{"compound": "scandium tungstate", "space_group": "#13", "method": "r²SCAN", "theoretical dE_g^dir/d ln V [eV]": -0.51, "bulk modulus (K) [GPa]": 132}
{"compound": "magnesium nickel cobalt oxide (MgNiCo2O6)", "space_group": "#2", "method": "r²SCAN+U", "theoretical dE_g^dir/d ln V [eV]": 2.81, "slope of ln(magnetic moment) vs. ln(volume)": 0.71, "bulk modulus (K) [GPa]": 98.3}
{"compound": "W2MoSe2S4", "space_group": "#187", "method": "r²SCAN+rVV10", "theoretical dE_g^dir/d ln V [eV]": -1.49, "bulk modulus (K) [GPa]": 35.9}
{"compound": "Sm2Mn3Sb4S12", "space_group": "P-1", "method": "r²SCAN", "remark": "4f levels left out; 4f moments left out", "theoretical dE_g^dir/d ln V [eV]": 3.32, "slope of ln(magnetic moment) vs. ln(volume)": 0.10, "bulk modulus (K) [GPa]": 43.3}
{"compound": "CuGa2(SeO3)4", "space_group": "#14", "method": "r²SCAN+rVV10", "theoretical dE_g^dir/d ln V [eV]": 0.91, "slope of ln(magnetic moment) vs. ln(volume)": 0.04, "bulk modulus (K) [GPa]": 28.6}
{"compound": "Y3Ga5SiO14", "space_group": "#143", "method": "r²SCAN", "theoretical dE_g^dir/d ln V [eV]": -5.74, "bulk modulus (K) [GPa]": 142}
{"compound": "TlInP2Se6", "space_group": "#2", "method": "r²SCAN+rVV10", "theoretical dE_g^dir/d ln V [eV]": 0.86, "bulk modulus (K) [GPa]": 20.4}
{"compound": "RbSrBr2Cl", "space_group": "#63", "method": "r²SCAN+rVV10", "theoretical dE_g^dir/d ln V [eV]": -2.51, "bulk modulus (K) [GPa]": 21.1}
{"compound": "β-MnO2", "space_group": "P42/mnm", "method": "r²SCAN+U", "theoretical dE_g^dir/d ln V [eV]": -4.32, "slope of ln(magnetic moment) vs. ln(volume)": 0.50, "bulk modulus (K) [GPa]": 249, "measured": "bulk modulus = 260 GPa (pyrolusite, isothermal)"}
{"compound": "Li2Nb4O11", "space_group": "C2/c", "method": "r²SCAN", "theoretical dE_g^dir/d ln V [eV]": -2.35, "bulk modulus (K) [GPa]": 144}
{"compound": "barium gallium oxide (Ba5Ga6O14)", "space_group": "#36", "method": "r²SCAN", "theoretical dE_g^dir/d ln V [eV]": -3.41, "bulk modulus (K) [GPa]": 82.4}
{"compound": "strontium metatantalate", "space_group": "#162", "method": "r²SCAN", "theoretical dE_g^dir/d ln V [eV]": -0.56, "bulk modulus (K) [GPa]": 88.7}
{"compound": "lithium boronitride", "space_group": "#14", "method": "r²SCAN", "theoretical dE_g^dir/d ln V [eV]": -0.69, "bulk modulus (K) [GPa]": 63.9}
{"compound": "SiTe2", "space_group": "Ibam", "method": "r²SCAN+rVV10", "theoretical dE_g^dir/d ln V [eV]": 2.39, "bulk modulus (K) [GPa]": 11.9}
{"compound": "bismuth aluminum oxide (Bi3Al5O12)", "space_group": "#230", "method": "r²SCAN", "theoretical dE_g^dir/d ln V [eV]": -2.06, "bulk modulus (K) [GPa]": 175}
{"compound": "Cs2LiIr(CN)6", "space_group": "#225", "method": "r²SCAN", "theoretical dE_g^dir/d ln V [eV]": 0.01, "bulk modulus (K) [GPa]": 28.0}
{"compound": "barium bismuth ruthenium oxide (Ba3Bi2RuO9)", "space_group": "#2", "method": "r²SCAN", "theoretical dE_g^dir/d ln V [eV]": 1.35, "slope of ln(magnetic moment) vs. ln(volume)": 0.03, "bulk modulus (K) [GPa]": 120}
{"compound": "YBi2TaO7", "space_group": "Imma", "method": "r²SCAN", "theoretical dE_g^dir/d ln V [eV]": -1.18, "bulk modulus (K) [GPa]": 149}
{"compound": "Pb9As4S15", "space_group": "R3m", "method": "r²SCAN+rVV10", "theoretical dE_g^dir/d ln V [eV]": 2.88, "bulk modulus (K) [GPa]": 34.9}
{"compound": "K4CdV5O15Cl", "space_group": "#75", "method": "r²SCAN", "theoretical dE_g^dir/d ln V [eV]": 1.24, "bulk modulus (K) [GPa]": 32.7}
{"compound": "AlTaO4", "space_group": "Pnc2", "method": "r²SCAN", "theoretical dE_g^dir/d ln V [eV]": -3.88, "bulk modulus (K) [GPa]": 221}
{"compound": "YAuSnS3", "space_group": "Cmcm", "method": "r²SCAN", "theoretical dE_g^dir/d ln V [eV]": 3.80, "bulk modulus (K) [GPa]": 44.7}
{"compound": "In6WO12", "space_group": "R-3", "method": "r²SCAN", "theoretical dE_g^dir/d ln V [eV]": -5.17, "bulk modulus (K) [GPa]": 174}
{"compound": "Al2GeO4(OH)2", "space_group": "#15", "method": "r²SCAN", "theoretical dE_g^dir/d ln V [eV]": -6.49, "bulk modulus (K) [GPa]": 125}
{"compound": "M'-terbium orthotantalate", "method": "r²SCAN", "remark": "4f levels left out", "theoretical dE_g^dir/d ln V [eV]": -1.82, "bulk modulus (K) [GPa]": 161}
{"compound": "beryllium cadmium tin phosphide (BeCdSn2P4)", "space_group": "#82", "method": "r²SCAN", "theoretical dE_g^dir/d ln V [eV]": -2.97, "bulk modulus (K) [GPa]": 71.7}
{"compound": "chromous orthosilicate", "space_group": "#70", "method": "r²SCAN+U", "theoretical dE_g^dir/d ln V [eV]": -0.33, "slope of ln(magnetic moment) vs. ln(volume)": 0.16, "bulk modulus (K) [GPa]": 90.3, "measured": "bulk modulus = 95 GPa"}
{"compound": "Y4N2Te2S", "space_group": "#12", "method": "r²SCAN", "theoretical dE_g^dir/d ln V [eV]": 0.34, "bulk modulus (K) [GPa]": 53.7}
{"compound": "MnSbF4", "space_group": "#141", "method": "r²SCAN+U", "theoretical dE_g^dir/d ln V [eV]": 1.77, "slope of ln(magnetic moment) vs. ln(volume)": 0.35, "bulk modulus (K) [GPa]": 62.3}
{"compound": "Fe6O5F7", "space_group": "P1", "method": "r²SCAN+U", "theoretical dE_g^dir/d ln V [eV]": 0.06, "slope of ln(magnetic moment) vs. ln(volume)": 0.12, "bulk modulus (K) [GPa]": 144}
{"compound": "elemental silicon", "space_group": "#11", "method": "r²SCAN", "theoretical dE_g^dir/d ln V [eV]": 1.38, "bulk modulus (K) [GPa]": 92.0, "measured": "Si (Fd-3m): bulk modulus = 99 GPa (experimental reference value)"}
{"compound": "lithium molybdenum sulfide (LiMoS2)", "space_group": "#2", "method": "r²SCAN", "theoretical dE_g^dir/d ln V [eV]": -1.13, "bulk modulus (K) [GPa]": 83.1}